Computed values

tetragonal AuAl$_{8}$ in I4/mmm, (001)-oriented surface, t$_{film}$ = 4.0 Å; HSE03; density of states within about 0.2 eV of the Fermi level: 0.406 states/eV per atom
tetragonal ScHfRhZn in P4mm, (110)-oriented surface, t$_{film}$ = 4.6 Å; LDA; density of states within about 0.2 eV of the Fermi level: 0.963 states/eV per atom